When Li$_{5}$BiO$_{5}$ (space group C2/m) is calculated with HSE06, the E$_{form}$ is -1.65 eV atom⁻¹.